DFT results

The etch step (*NH)2(*O)SiF + HCl(g) → (*NH)2SiClF + *OH (HCl breaking the Si-O back bond; NH in place of two of the site's O neighbours) on hydroxylated α-cristobalite SiO₂(101) (4.9 OH/nm², single silanols) (1.63 nm² surface cell) was studied in transition-state theory on HSE06-D3(BJ)//r2SCAN+rVV10 with a ωB97M-V cluster correction (remark: r2SCAN+rVV10 missed its lab check on barriers), where its common logarithm of the rate in s⁻¹ per empty site for crossing the barrier from the gas at 1 Torr and 25 °C equals -25.4, its common logarithm of the rate in s⁻¹ per empty site for crossing the barrier from the gas at 1 Torr and 250 °C equals -13.6, its common logarithm of the rate in s⁻¹ per empty site for crossing the barrier from the gas at 1 Torr and 600 °C equals -7.2, its log10 of the elementary-step rate constant in s⁻¹ from the adsorbed state at T = 25 °C equals -23.1, its log10 of the elementary-step rate constant in s⁻¹ from the adsorbed state at T = 250 °C equals -8.1 and its log10 of the elementary-step rate constant in s⁻¹ from the adsorbed state at T = 600 °C equals -0.1.